LaPt2Ga2 in I4/mmm was studied in DFT (r2SCAN), where its 400–700 nm absorption cross section per volume of a sphere in water in the small-particle limit equals 27 μm²/μm³ and its 700–1350 nm absorption cross section per volume of a sphere in water in the small-particle limit equals 4.8 μm²/μm³.
Within DFT (r2SCAN), NiTi6N4 in Cmcm is found to have a 400–700 nm absorption cross section per volume of a sphere in water in the small-particle limit of 18 μm²/μm³ and a 700–1350 nm absorption cross section per volume of a sphere in water in the small-particle limit of 5.3 μm²/μm³.
LaCF in C2/m was studied in DFT (r2SCAN), where its 400–700 nm absorption cross section per volume of a sphere in water in the small-particle limit equals 28 μm²/μm³ and its 700–1350 nm absorption cross section per volume of a sphere in water in the small-particle limit equals 12 μm²/μm³.
Within DFT (r2SCAN), Sr5ZnIn4 in P4/mmm is found to have a 400–700 nm absorption cross section per volume of a sphere in water in the small-particle limit of 30 μm²/μm³ and a 700–1350 nm absorption cross section per volume of a sphere in water in the small-particle limit of 7.0 μm²/μm³.
BaRhGa in P4/nmm was studied in r2SCAN+rVV10, where its 400–700 nm absorption cross section per volume of a sphere in water in the small-particle limit equals 20 μm²/μm³ and its 700–1350 nm absorption cross section per volume of a sphere in water in the small-particle limit equals 5.6 μm²/μm³.
Zr2CoCu in Fm-3m was studied in DFT (r2SCAN), where its 400–700 nm absorption cross section per volume of a sphere in water in the small-particle limit equals 16 μm²/μm³ and its 700–1350 nm absorption cross section per volume of a sphere in water in the small-particle limit equals 6.2 μm²/μm³.
Ag2Nb3AsS6 in Amm2 was studied in DFT (r2SCAN), where its 400–700 nm absorption cross section per volume of a sphere in water in the small-particle limit equals 8.0 μm²/μm³ and its 700–1350 nm absorption cross section per volume of a sphere in water in the small-particle limit equals 5.3 μm²/μm³.
Mn2TiGa in Fm-3m was studied in DFT (r2SCAN), where its 400–700 nm absorption cross section per volume of a sphere in water in the small-particle limit equals 18 μm²/μm³ and its 700–1350 nm absorption cross section per volume of a sphere in water in the small-particle limit equals 6.0 μm²/μm³.
Within DFT (r2SCAN), Ca4Ag5Au2 in P2/m is found to have a 400–700 nm absorption cross section per volume of a sphere in water in the small-particle limit of 31 μm²/μm³ and a 700–1350 nm absorption cross section per volume of a sphere in water in the small-particle limit of 7.6 μm²/μm³.
Ta5Mn in C2/m was studied in DFT (r2SCAN), where its 400–700 nm absorption cross section per volume of a sphere in water in the small-particle limit equals 12 μm²/μm³ and its 700–1350 nm absorption cross section per volume of a sphere in water in the small-particle limit equals 4.8 μm²/μm³.
Ti4W2C3P3 in C2/c was studied in DFT (r2SCAN), where its 400–700 nm absorption cross section per volume of a sphere in water in the small-particle limit equals 12 μm²/μm³ and its 700–1350 nm absorption cross section per volume of a sphere in water in the small-particle limit equals 4.8 μm²/μm³.
Within DFT (r2SCAN), Ba2CuIO6 in I4/mmm is found to have a 400–700 nm absorption cross section per volume of a sphere in water in the small-particle limit of 16 μm²/μm³ and a 700–1350 nm absorption cross section per volume of a sphere in water in the small-particle limit of 7.6 μm²/μm³.
CaPtZn2Si in Imm2 was studied in DFT (r2SCAN), where its 400–700 nm absorption cross section per volume of a sphere in water in the small-particle limit equals 29 μm²/μm³ and its 700–1350 nm absorption cross section per volume of a sphere in water in the small-particle limit equals 5.3 μm²/μm³.
Pd4CuAu4 in I4/mmm was studied in DFT (r2SCAN), where its 400–700 nm absorption cross section per volume of a sphere in water in the small-particle limit equals 21 μm²/μm³ and its 700–1350 nm absorption cross section per volume of a sphere in water in the small-particle limit equals 4.7 μm²/μm³.
Sr4AlGe3 in Pmm2 was studied in DFT (r2SCAN), where its 400–700 nm absorption cross section per volume of a sphere in water in the small-particle limit equals 13 μm²/μm³ and its 700–1350 nm absorption cross section per volume of a sphere in water in the small-particle limit equals 5.8 μm²/μm³.
Rh3AgZn4 in P4/mmm was studied in DFT (r2SCAN), where its 400–700 nm absorption cross section per volume of a sphere in water in the small-particle limit equals 19 μm²/μm³ and its 700–1350 nm absorption cross section per volume of a sphere in water in the small-particle limit equals 6.3 μm²/μm³.